one F atom replacing one O atom in amorphous Ga-Zn oxide (Ga:Zn atomic ratio 1:5), O site with Ga–O = 1.84 Å and Zn–O = 1.96, 2.06, 2.15 Å before defect formation by HSE06 (remark: a learned potential made the glass; not checked against measurements; one site in one model) -> ΔE for filling V_O with ½F2 (q = 0 → +1, E_F = E_CBM, negative if favorable) -3.81 eV, ΔE for filling V_O with ½F2 (q = +2 → +1, E_F = E_CBM, negative if favorable) -5.51 eV
chlorine substituting for oxygen in amorphous indium gallium zinc oxide (In:Ga:Zn = 5:1:6), averaged over sites by DD-PBE0 (remark: a learned potential made the glass; not checked against measurements) -> ΔE for filling V_O with ½Cl2 (q = 0 → +1, E_F = E_CBM, negative if favorable) -1.42 eV, ΔE for filling V_O with ½Cl2 (q = +2 → +1, E_F = E_CBM, negative if favorable) -1.84 eV
substitutional nitrogen impurity (N_O) in amorphous InGaZnO4 prepared by melt quenching at 3 K/ps, O site, original bond lengths Zn–O 1.96 Å, Ga–O 2.02 Å, In–O 2.19 and 2.26 Å by HSE06 (remark: a learned potential made the glass; not checked against measurements, and a related check on crystals missed; one site in one model) -> ΔE for filling V_O with ½N2 (q = 0 → -1, E_F = E_CBM, negative if favorable) -0.41 eV, ΔE for filling V_O with ½N2 (q = +2 → -1, E_F = E_CBM, negative if favorable) 0.22 eV
Cl on O's site in amorphous In-Ga-Zn oxide (In:Ga:Zn = 2:1:1), at an O site originally bonded to Ga at 1.83 Å, Ga at 1.84 Å, Zn at 2.03 Å by r2SCAN (remark: a learned potential made the glass; not checked against measurements; one site in one model) -> ΔE for filling V_O with ½Cl2 (q = 0 → +1, E_F = E_CBM, negative if favorable) -1.88 eV, ΔE for filling V_O with ½Cl2 (q = +2 → +1, E_F = E_CBM, negative if favorable) -0.71 eV
F on O's site in amorphous In-Ga-Zn oxide (In:Ga:Zn = 1:4:1), at an O site originally bonded to Ga at 1.83 Å, Ga at 1.92 Å, Ga at 2.15 Å by HSE06 (relaxed in HSE06) (remark: a learned potential made the glass; not checked against measurements; one site in one model) -> ΔE for filling V_O with ½F2 (q = 0 → +1, E_F = E_CBM, negative if favorable) -3.99 eV, ΔE for filling V_O with ½F2 (q = +2 → +1, E_F = E_CBM, negative if favorable) -4.35 eV
N on O's site in amorphous In-Ga-Zn oxide (In:Ga:Zn = 2:1:2), at an O site originally bonded to Zn at 2.03 Å, Zn at 2.08 Å, In at 2.11 Å, In at 2.25 Å by HSE06 (remark: a learned potential made the glass; not checked against measurements, and a related check on crystals missed; one site in one model) -> ΔE for filling V_O with ½N2 (q = 0 → -1, E_F = E_CBM, negative if favorable) 0.77 eV, ΔE for filling V_O with ½N2 (q = +2 → -1, E_F = E_CBM, negative if favorable) 1.43 eV
one F atom replacing one O atom in amorphous In-Ga oxide (In:Ga atomic ratio 2:1), at the oxygen site bound to gallium at 1.87 and 1.89 Å and to indium at 2.41 and 2.47 Å prior to defect formation by HSE06 (relaxed in HSE06) (remark: a learned potential made the glass; not checked against measurements; one site in one model) -> ΔE for filling V_O with ½F2 (q = 0 → +1, E_F = E_CBM, negative if favorable) -4.34 eV
F on O's site in amorphous In-Ga oxide (In:Ga = 1:2), at an O site originally bonded to Ga at 1.86 Å, Ga at 1.87 Å, Ga at 2.06 Å by HSE06 (remark: a learned potential made the glass; not checked against measurements; one site in one model) -> ΔE for filling V_O with ½F2 (q = 0 → +1, E_F = E_CBM, negative if favorable) -4.54 eV, ΔE for filling V_O with ½F2 (q = +2 → +1, E_F = E_CBM, negative if favorable) -4.22 eV
one F atom replacing one O atom in amorphous Ga-Zn oxide (Ga:Zn atomic ratio 5:1), in place of an O atom that had two Ga neighbors at 1.81 and 1.84 Å and one Zn neighbor at 2.08 Å by DD-PBE0 (remark: a learned potential made the glass; not checked against measurements; one site in one model) -> ΔE for filling V_O with ½F2 (q = 0 → +1, E_F = E_CBM, negative if favorable) -2.81 eV, ΔE for filling V_O with ½F2 (q = +2 → +1, E_F = E_CBM, negative if favorable) -5.13 eV
fluorine substituting for oxygen in amorphous indium gallium zinc oxide (In:Ga:Zn = 1:3:2), in place of an O atom that had two Ga neighbors at 1.84 and 1.85 Å and one Zn neighbor at 1.99 Å by r2SCAN (remark: a learned potential made the glass; not checked against measurements; one site in one model) -> ΔE for filling V_O with ½F2 (q = 0 → +1, E_F = E_CBM, negative if favorable) -4.08 eV, ΔE for filling V_O with ½F2 (q = +2 → +1, E_F = E_CBM, negative if favorable) -4.37 eV
fluorine substituting for oxygen in amorphous indium gallium zinc oxide (In:Ga:Zn = 3:1:1), O site, d(In–O) = 2.09, 2.12, 2.15 Å in the defect-free cell by HISS (remark: a learned potential made the glass; not checked against measurements; one site in one model) -> ΔE for filling V_O with ½F2 (q = +2 → +1, E_F = E_CBM, negative if favorable) -5.00 eV
F on O's site in amorphous Ga-Zn oxide (Ga:Zn = 1:2), at an O site originally bonded to Zn at 1.96 Å, Zn at 1.97 Å, Zn at 1.99 Å, Zn at 2.00 Å by r2SCAN (remark: a learned potential made the glass; not checked against measurements; one site in one model) -> ΔE for filling V_O with ½F2 (q = 0 → +1, E_F = E_CBM, negative if favorable) -4.52 eV, ΔE for filling V_O with ½F2 (q = +2 → +1, E_F = E_CBM, negative if favorable) -4.90 eV
one N atom replacing one O atom in amorphous In-Ga oxide (In:Ga atomic ratio 1:5), O site, d(Ga–O) = 1.85, 1.90, 1.91 Å in the defect-free cell by DD-PBE0 (remark: a learned potential made the glass; not checked against measurements, and a related check on crystals missed; one site in one model) -> ΔE for filling V_O with ½N2 (q = 0 → -1, E_F = E_CBM, negative if favorable) -2.47 eV, ΔE for filling V_O with ½N2 (q = +2 → -1, E_F = E_CBM, negative if favorable) -4.01 eV
nitrogen substituting for oxygen in amorphous indium gallium zinc oxide (In:Ga:Zn = 3:2:1), O site, original bond lengths 2.01 Å (Zn), 2.04 Å (In), 2.10 Å (In) by HISS (remark: a learned potential made the glass; not checked against measurements, and a related check on crystals missed; one site in one model) -> ΔE for filling V_O with ½N2 (q = 0 → -1, E_F = E_CBM, negative if favorable) 0.35 eV, ΔE for filling V_O with ½N2 (q = +2 → -1, E_F = E_CBM, negative if favorable) -0.10 eV
one N atom replacing one O atom in amorphous In-Zn oxide (In:Zn atomic ratio 1:5), at an O site with original Zn–O bond lengths of 1.95, 1.96, 1.96 and 2.01 Å by HISS (remark: a learned potential made the glass; not checked against measurements, and a related check on crystals missed; one site in one model) -> ΔE for filling V_O with ½N2 (q = 0 → -1, E_F = E_CBM, negative if favorable) -0.36 eV, ΔE for filling V_O with ½N2 (q = +2 → -1, E_F = E_CBM, negative if favorable) -0.14 eV
chlorine substituting for oxygen in amorphous indium gallium zinc oxide (In:Ga:Zn = 4:1:1), at an O site with original In–O bond lengths of 2.12, 2.15, 2.17 and 2.20 Å by r2SCAN (remark: a learned potential made the glass; not checked against measurements; one site in one model) -> ΔE for filling V_O with ½Cl2 (q = 0 → +1, E_F = E_CBM, negative if favorable) -1.95 eV, ΔE for filling V_O with ½Cl2 (q = +2 → +1, E_F = E_CBM, negative if favorable) -0.46 eV
chlorine substituting for oxygen in amorphous Ga2O3, O site, d(Ga–O) = 1.83, 1.91, 1.92 Å in the defect-free cell by DD-PBE0 (remark: a learned potential made the glass; not checked against measurements; one site in one model) -> ΔE for filling V_O with ½Cl2 (q = 0 → +1, E_F = E_CBM, negative if favorable) -0.50 eV, ΔE for filling V_O with ½Cl2 (q = +2 → +1, E_F = E_CBM, negative if favorable) -2.96 eV
one N atom replacing one O atom in amorphous In-Zn oxide (In:Zn atomic ratio 5:1), O site, d(In–O) = 2.06, 2.13, 2.24 Å in the defect-free cell by r2SCAN (remark: a learned potential made the glass; not checked against measurements, and a related check on crystals missed; one site in one model; in a larger cell the conduction band may take its electrons) -> ΔE for filling V_O with ½N2 (q = 0 → -1, E_F = E_CBM, negative if favorable) 1.41 eV
one Cl atom replacing one O atom in amorphous In-Zn oxide (In:Zn atomic ratio 1:2), at the oxygen site bound to zinc at 1.96 and 2.03 Å and to indium at 2.06 and 2.46 Å prior to defect formation by HSE06 (remark: a learned potential made the glass; not checked against measurements; one site in one model; a lower form of another sort isn't counted) -> ΔE for filling V_O with ½Cl2 (q = 0 → +1, E_F = E_CBM, negative if favorable) -1.33 eV, ΔE for filling V_O with ½Cl2 (q = +2 → +1, E_F = E_CBM, negative if favorable) -3.25 eV
one N atom replacing one O atom in amorphous Ga-Zn oxide (Ga:Zn atomic ratio 2:1), O site, d(Ga–O) = 1.84, 1.86, 1.89 Å in the defect-free cell by HSE06 (remark: a learned potential made the glass; not checked against measurements, and a related check on crystals missed; one site in one model) -> ΔE for filling V_O with ½N2 (q = 0 → -1, E_F = E_CBM, negative if favorable) -1.05 eV, ΔE for filling V_O with ½N2 (q = +2 → -1, E_F = E_CBM, negative if favorable) -2.27 eV
nitrogen substituting for oxygen in amorphous In2O3, O site, d(In–O) = 2.07, 2.08, 2.14 Å in the defect-free cell by r2SCAN (remark: a learned potential made the glass; not checked against measurements, and a related check on crystals missed; one site in one model) -> ΔE for filling V_O with ½N2 (q = 0 → -1, E_F = E_CBM, negative if favorable) 1.61 eV, ΔE for filling V_O with ½N2 (q = +2 → -1, E_F = E_CBM, negative if favorable) 2.97 eV
F on O's site in amorphous In-Zn oxide (In:Zn = 2:1), at an O site originally bonded to In at 2.09 Å, In at 2.09 Å, In at 2.12 Å by r2SCAN (remark: a learned potential made the glass; not checked against measurements; one site in one model) -> ΔE for filling V_O with ½F2 (q = 0 → +1, E_F = E_CBM, negative if favorable) -4.88 eV, ΔE for filling V_O with ½F2 (q = +2 → +1, E_F = E_CBM, negative if favorable) -3.51 eV
F on O's site in amorphous In-Zn oxide (In:Zn = 1:3), at an O site originally bonded to Zn at 1.95 Å, Zn at 2.00 Å, Zn at 2.03 Å, In at 2.05 Å by r2SCAN (remark: a learned potential made the glass; not checked against measurements; one site in one model) -> ΔE for filling V_O with ½F2 (q = 0 → +1, E_F = E_CBM, negative if favorable) -4.33 eV, ΔE for filling V_O with ½F2 (q = +2 → +1, E_F = E_CBM, negative if favorable) -4.32 eV
one Cl atom replacing one O atom in amorphous In-Zn oxide (In:Zn atomic ratio 1:1), O site with Zn–O = 1.97 Å and In–O = 2.17, 2.17, 2.22 Å before defect formation by HISS (remark: a learned potential made the glass; not checked against measurements; one site in one model) -> ΔE for filling V_O with ½Cl2 (q = 0 → +1, E_F = E_CBM, negative if favorable) -2.49 eV, ΔE for filling V_O with ½Cl2 (q = +2 → +1, E_F = E_CBM, negative if favorable) -2.25 eV